## the reactant complex of the gas-phase protolysis Al(C2H5)(NH2)2 + NH3 → Al(NH2)3 + C2H6, singlet
PW6B95-D3(BJ)//ωB97X-D3(BJ) results
remark: not checked against measurements
enthalpy at 298 K relative to the separated reactants: -75.2 kJ/mol

## wurtzite AlN(0001) thin-film capacitor with its top and bottom Pt(111) electrodes shorted together, 8 cation planes thick, fcc Pt strained to fit the film, abrupt single-domain model, with 1/3 H added for each outermost cation at its top interface, polarized away from the top interface
r²SCAN+rVV10 results
remark: not checked against measurements; an electrode reconstructed
out-of-plane zero-field polarization of the structure in the film's middle (counted from the layered hexagonal structure): 135.6 μC/cm²
electric displacement field in the film's middle: 135.9 μC/cm²
out-of-plane strain in the film's middle (relative to the bulk at the same in-plane lattice): 0.0 %

## ligand redistribution W(CH3)6(g) + Zn(C2H5)2(g) → W(C2H5)(CH3)5(g) + Zn(C2H5)(CH3)(g)
r²SCAN-D4//ωB97X-D3(BJ) results
remark: not checked against measurements
transition-state enthalpy at 298 K (relative to the separated reactants, singlet path, step 2 of 2): 8.7 kJ/mol

## α-alumina, Ga substituting for Al next to Mg substituting for Al, charge +1, spin 1, about C1 symmetry, nucleus: Al with 6 O at 1.82 to 1.99 Å, 6.59 Å from the atom with the most spin
r²SCAN on HSE06 geometries results
quadrupole coupling eQVzz/h of ²⁷Al: -2.54 MHz
net spin on the atom (in its Voronoi cell): -0.007 electrons

## GaN with SiO2 films on its polar faces, N atom (bonded to 4 Ga at 1.87 to 1.98 Å; 2.0 Å from the defect's centre; 1.6 Å into the GaN from the interface at the Ga face (0001) of GaN) at a Ga dangling bond (backed by three N) (charge 0; spin moment 1 μB; 0.7 Å into the GaN from the interface at the Ga face (0001) of GaN) in a stack
PBEsol ΔSCF on HSE06 geometries results
remark: atoms' shifts narrowly missed their lab check; one small model of the interface
initial-state part of the N 1s shift (relative to the same atom without the defect): 0.10 eV
final-state (screening) part of the N 1s shift (relative to the same atom without the defect): -0.14 eV

## amorphous GaZnO_x (Ga/Zn = 2/1), O atom (neighbours Ga at 1.82 Å (which has 4 O), Ga at 1.88 Å (5 O), Zn at 1.97 Å (5 O); 2.64 Å from the defect) at an O vacancy holding one H (charge -1; as H on metal; the missing O was bonded to 2 Ga and 1 Zn; nearest metals Ga at 1.7 Å, Zn at 2.0 Å, Ga at 2.5 Å, Zn at 3.0 Å and Ga at 3.1 Å)
HSE06 ΔSCF on r²SCAN geometries results
remark: not checked against measurements; a learned potential made the glass; metals trap two of the electrons; without the cell's charged background, about 0.2 eV higher per unit of positive charge
core-level O 1s binding-energy shift (relative to its element's mean in the defect-free film): -0.49 eV

## O-vacancy defect in a-In-Mg-Zn-O of metal composition In:Mg:Zn = 3:1:2 (atomic)
HSE06 results
remark: a learned potential made the glass; not checked against measurements; the RPA puts such levels lower in energy; leaves out sites that trap nothing; some of its traps are shallow in r2SCAN, and may ionise in a larger cell
standard deviation over sites of the transition level (+2/0): 0.28 eV
standard deviation over sites of the transition level (+2/0, after any downhill hop at each charge): 0.14 eV
standard deviation over sites of the transition level (+2/0, with both charges kept at one site): 0.23 eV

## Ta–O bond cleavage in TaO(OH)2-OTaO(OH)2 (a cluster model of Ta2O5) by HF2⁻ in aqueous solution, explicit solvation +1 H₂O, etchant 1 mol·L⁻¹, initial binding of the incoming group at the metal
LC-ωPBE-D3(BJ)/SMD//B3LYP-D4 results
remark: this method missed its lab check; includes the metal's uptake of water; the metal may hold too few waters; with so few waters the separated reactants lie too high, so the etchant seems too reactive; forms with a further bridge, which can be much lower, were left out
Gibbs energy of the reactant complex relative to the separated reactants (25 °C): -11.2 kJ/mol
Gibbs energy of the first transition state relative to the separated reactants (Ta-F forms, 25 °C): -7.0 kJ/mol
Gibbs energy of the first intermediate relative to the separated reactants (with the bond whole and a new group other than water on the metal, 25 °C): -75.7 kJ/mol
Gibbs energy of the second transition state relative to the separated reactants (Ta-F forms and H transfer, 25 °C): -52.3 kJ/mol
Gibbs energy of the second intermediate relative to the separated reactants (with the bond whole and a new group other than water on the metal, 25 °C): -124.1 kJ/mol
Gibbs energy of the third transition state relative to the separated reactants (Ta-O breaks, 25 °C): -61.1 kJ/mol

## a-In–Ga–Zn–O with cation ratio In:Ga:Zn = 1:2:1, O atom (bonded to 2 Ga and 1 Zn; 3.83 Å from the defect) at interstitial H (charge +1; as a hydroxyl; nearest metals Ga at 2.5 Å, In at 2.7 Å, In at 3.0 Å, Zn at 3.0 Å and Ga at 3.1 Å)
HSE06 on r²SCAN geometries results
remark: such values missed their lab check; a learned potential made the glass
quadrupole coupling C_Q of ¹⁷O: 5.91 MHz

## TS3 (aqueous Ge–Si cleavage by NH2O⁻, GeH2(OH)-SiH3 cluster model of SiGe), 3 further explicit waters, etchant at 1 mol/L, associative path; at this point: H transfer
ωB97M-V/SMD//B3LYP-D4 results
intrinsic atomic orbital charge on the central Ge: 1.14 e
intrinsic atomic orbital charge on the leaving Si: -0.03 e

## amorphous InGaO_x (In/Ga = 1/2), O atom (bonded to 1 In and 2 Ga; to 1 In and 3 Ga without the defect; 3.16 Å from the defect) at an O vacancy holding two H (charge +2; as one H on metal and a hydroxyl; the missing O was bonded to 2 Ga; nearest metals Ga at 1.8 Å, Ga at 2.0 Å, Ga at 2.7 Å, In at 3.3 Å and In at 3.5 Å)
r2SCAN results
remark: such values missed their lab check; a learned potential made the glass
quadrupole coupling C_Q of ¹⁷O: 3.64 MHz
field-gradient asymmetry η: 0.86

## rhodium (Rh) [Fm-3m], decohesion at a (111) layer of phosphorus atoms substituting for rhodium, phosphorus sheet concentration 4.0/nm², equivalent to 1 in every 4 primitive planar cells, neutral supercell, split at an interlayer distance of 2.19 Å
r2SCAN results
remark: not checked against measurements
change in the rigid work of separation per P atom (from the pure crystal's): -1.06 eV
peak traction (in rigid separation): 29.6 GPa
relative change in the peak traction (from the pure crystal's): -14.3 %